First-principles data

tetragonal Y₂TiPt₃Al₄ intermetallic [P-4m2] was studied in r2SCAN, where its density of states within about 0.4 eV of the Fermi energy equals 0.642 states/eV per atom.

The neutral point defect Nᵢ in hexagonal Pt₃Ag intermetallic [P-6m2] (36-atom cell) was studied in HSE12s, where its density of states within about 0.4 eV of the Fermi energy equals 0.646 states/eV per atom.

Within r²SCAN+D3(BJ)-ATM, the point defect La_Sc in monoclinic scandium copper oxide ScCu₂O₄ [C2/c] (1 in 4) (remark: doubtful: the cells may differ in a second way, such as a distortion that only some of them made, so their differences needn't come from the stated change) is found to have a density of states within about 0.4 eV of the Fermi energy of 0.178 states/eV per atom, a degree of spin polarisation around E_F of 51.73 % and a largest single-site spin moment (m_max) of 0.569 μ_B.

Within SOGGA, the point defect Bi_Co in Heusler Co₂MnGa [Fm-3m] (1 in 16) is found to have a density of states within about 0.4 eV of the Fermi energy of 0.684 states/eV per atom, a degree of spin polarisation around E_F of 29.32 %, a net spin magnetic moment per cell of 36.69 μ_B and a largest single-site spin moment (m_max) of 2.909 μ_B.

Within MS-PBEl, tetragonal titanium vanadium sulfide TiVS₄ [I4₁md] is found to have a density of states within about 0.4 eV of the Fermi energy of 0.594 states/eV per atom.

monoclinic Ir₃Rh₁₅Al₁₆Ga₂ intermetallic [C2/m] (close pair) was studied in HSE06, where its density of states within about 0.4 eV of the Fermi energy equals 0.232 states/eV per atom.

Within r²SCAN+D3(BJ), the neutral point defect V_S (site 6 of 10) in rhombohedral tantalum niobium molybdenum sulfide Ta₃NbMoS₁₀ [R3m] (45-atom cell) is found to have a density of states within about 0.4 eV of the Fermi energy of 0.473 states/eV per atom.

Within r2SCAN, the point defect S_O (next to 4 Eu) in pyrochlore europium hafnate (1 in 28) is found to have a density of states within about 0.4 eV of the Fermi energy of 0.230 states/eV per atom, a degree of spin polarisation around E_F of 96.43 %, a net spin magnetic moment per cell of 48 μ_B and a largest single-site spin moment (m_max) of 6.074 μ_B.

Within rev-vdW-DF2, the point defect Ag_Nb in C15 NbCr₂ (1 in 8) is found to have a density of states within about 0.4 eV of the Fermi energy of 0.988 states/eV per atom.

Within r2SCAN, In substituting for Au (site 1 of 2) in Ba8RhAu4 [R-3m] (1 in 8) is found to have a density of states within about 0.4 eV of the Fermi energy of 0.794 states/eV per atom.

Within r²SCAN+SOC, the neutral point defect V_S (site 2 of 4) in hexagonal zirconium tungsten molybdenum sulfide ZrWMo₂S₈ [P-6m2] (36-atom cell) is found to have a density of states within about 0.4 eV of the Fermi energy of 0.153 states/eV per atom.

Within HISS, a neutral Hg-on-Ni antisite in NiHg4 [Im-3m] (25-atom cell) is found to have a density of states within about 0.4 eV of the Fermi energy of 0.199 states/eV per atom.

Within r2SCAN, a neutral Te vacancy (site 3 of 5) in In2Sb2SeTe5 [Cm] (30-atom cell) (remark: doubtful: the average over energy may be far from the value at the Fermi level itself, and can even change the other way) is found to have a density of states within about 0.4 eV of the Fermi energy of 0.155 states/eV per atom.

Within HSE06, the neutral point defect V_Ta (next to 5 Al, 7 Cu, 3 Ta and 1 W) in monoclinic Ta₃WCu₄Al₄ intermetallic [Cm] (36-atom cell) is found to have a density of states within about 0.4 eV of the Fermi energy of 0.326 states/eV per atom.

Within HSE06, the point defect Ni_Sn in NiAs-type SnCu (1 in 16) is found to have a density of states within about 0.4 eV of the Fermi energy of 0.297 states/eV per atom.

Within HSE06, the point defect Pt_Ti (3-fold site) in hexagonal Ti₃C₂Si [P6₃/mmc] (1 in 24) is found to have a density of states within about 0.4 eV of the Fermi energy of 0.263 states/eV per atom.